{"compound": "Cu1 O1 P1 Th1", "space_group": "P4/nmm, tetragonal", "method": "HSE06 hybrid DFT", "density of states within about 0.2 eV of the Fermi energy [states/eV per atom]": 0.024}
{"compound": "Na1 O6 Pb2 Ru1(001)", "space_group": "P2_1/c, monoclinic", "system": "8.1 Å film", "method": "r2SCAN meta-GGA", "remark": "doubtful: the cells may differ in a second way, such as a distortion that only some of them made, so their differences needn't come from the stated change", "vacuum work function [eV]": 4.5}
{"compound": "Au4 In1 Sc5(101)", "space_group": "P4/mmm, tetragonal", "system": "13.2 Å film", "method": "r2SCAN+SOC", "remark": "doubtful: it includes the strain energy of another functional's geometry", "surface formation energy [J/m²]": 1.5}
{"compound": "As1 Cs1 Mn1", "space_group": "P4/nmm, tetragonal", "method": "DFT (PBEsol)", "remark": "doubtful: the cell's symmetry or starting geometry may have kept it from a lower structure", "density of states within about 0.4 eV of the Fermi energy [states/eV per atom]": 0.484}
{"compound": "Sc2Ag2Ti2Se5S3", "space_group": "Cm", "method": "DFT (PBEsol)", "ScAgTiS4–ScAgTiSe4 mixing energy (Imma endmembers as reference) [meV atom⁻¹]": 9.268}
{"compound": "Ag1 Te6 Ti3(10-10)", "space_group": "R-3, rhombohedral", "system": "7.6 Å film", "method": "r2SCAN meta-GGA", "vacuum work function [eV]": 4.9}
{"compound": "Sc4InBiN2", "space_group": "P-6m2", "system": "(11-20) surface, 4.9 Å film", "method": "HSE06 hybrid DFT", "density of states within about 0.2 eV of the Fermi energy [states/eV per atom]": 0.638}
{"compound": "Ba2Al4Si3Ge", "space_group": "P-4m2", "system": "neutral Al vacancy (site 1 of 3), 30-atom cell", "method": "HSE06 hybrid DFT", "density of states within about 0.4 eV of the Fermi energy [states/eV per atom]": 0.237}
{"compound": "Al4 O7 Zn1", "space_group": "C2/c, monoclinic", "method": "HSE06 hybrid DFT", "lattice constant a [Å]": 12.64, "b lattice parameter [Å]": 8.952, "c [Å]": 5.126}
{"compound": "MgZrN2", "system": "(001) film, about 11 Å thick ({11-20} on the underlying hexagonal axes)", "method": "HSEsol", "VBM depth below vacuum [eV]": 4.2}
{"compound": "Al2 Ni2 Sc1(100)", "space_group": "P4/nmm, tetragonal", "system": "7.6 Å film", "method": "r2SCAN+rVV10", "surface formation energy [J/m²]": 1.9}
{"compound": "Bi2 Ca1 Sn2(10-11)", "space_group": "R-3m, rhombohedral", "system": "7.7 Å film", "method": "PET-OMat-S (machine-learned potential)", "surface formation energy [J/m²]": 0.5}
{"compound": "Li1 Na1 Te1", "space_group": "P4/nmm, tetragonal", "method": "sX-LDA", "theoretical VBM–CBM gap [eV]": 2.6}
{"compound": "Ge8 Si5 Sn3", "space_group": "I-4, tetragonal", "system": "aluminum substituting for silicon (AlSi) (site 3 of 3), 1 in 10", "method": "r2SCAN meta-GGA", "theoretical largest Eg near the Fermi energy [eV]": 0.559, "theoretical energy gap between occupied and unoccupied states [eV]": 0.000}
{"compound": "I2 Rb1 Tl1", "space_group": "R-3m, rhombohedral", "method": "DFT (PBEsol)", "E_form [eV atom⁻¹]": -1.2}
{"compound": "Mn1 Nb1 Pt14", "space_group": "P4/mmm, tetragonal", "system": "palladium substituting for platinum (PdPt) (site 1 of 5), 1 in 28", "method": "DFT (PBEsol)", "lattice constant a [Å]": 5.525, "c [Å]": 7.845, "mean dopant–neighbour distance over the 12 closest atoms [Å]": 2.792, "volume change per atom [%]": -0.136}
{"compound": "Ag3 Al3 Cu2(11-20)", "space_group": "R3m, rhombohedral", "system": "7.1 Å film", "method": "r2SCAN meta-GGA", "remark": "doubtful", "density of states within about 0.2 eV of the Fermi energy [states/eV per atom]": 0.312}
{"compound": "ZrCu2In", "system": "(110) film, about 9 Å thick", "method": "r2SCAN meta-GGA", "density of states within about 0.2 eV of the Fermi energy [states/eV per atom]": 0.457}
{"compound": "C1 Si9 Sn2", "space_group": "P3m1, trigonal", "system": "neutral antisite silicon on the tin sublattice (SiSn) (next to 3 C and 1 Si), 36-atom cell, from the pure elements", "method": "r2SCAN meta-GGA", "energy of formation [eV]": 0.1}
{"compound": "Au2 La3 Rh7", "space_group": "C2/m, monoclinic", "system": "neutral rhodium monovacancy (VRh) (7-fold site), 36-atom cell, from the pure elements", "method": "r2SCAN+D3(BJ)", "energy of formation [eV]": 1.5}
{"compound": "Au1 Sb1 Sn1", "space_group": "R3, rhombohedral", "method": "DFT (PBEsol)", "density of states within about 0.4 eV of the Fermi energy [states/eV per atom]": 0.442}
{"compound": "Ge1 O4 Sn1(100)", "space_group": "Pmmm, orthorhombic", "system": "7.6 Å film", "method": "SCAN", "VBM depth below vacuum [eV]": 6.8}
{"compound": "Rh3 W1", "space_group": "Pmmn, orthorhombic", "method": "SevenNet-l3i5 (machine-learned potential)", "bulk elastic modulus [GPa]": 261}
{"compound": "α-Ta", "system": "copper substitutional (CuTa), 1 in 32", "method": "r2SCAN meta-GGA", "remark": "doubtful", "density of states within about 0.4 eV of the Fermi energy [states/eV per atom]": 1.179}